{"compound": "MoCl₅ on an otherwise clean Ni(111) surface", "system": "associative (non-dissociative) adsorption at 1.20 nm⁻²", "method": "rev-vdW-DF2", "minimum Mo-Ni distance between adsorbate Mo and surface Ni [angstrom]": 2.34}